First-principles data

Q: What does r²SCAN give for recoil-free γ-ray resonance absorption by tin-119 in tetragonal Sr$_{2}$Ni$_{3}$RhSn$_{4}$ (space group P-4m2, #115)?
A: The average isomer shift relative to CaSnO$_{3}$ or SnO$_{2}$ is 1.78 mm/s.